Computed values

compound; space group; system; functional; remark; density of states within about 0.2 eV of the Fermi energy [states/eV per atom]
Cd7Sb; P4/mmm; on the lattice of Cd7Ge; DFT (PBEsol); doubtful; 0.400